Calculations on V6C3N2 (C2/m) with WC (remark: doubtful: it includes the strain energy of another functional's geometry) yield a formation enthalpy of -1.0 eV atom⁻¹.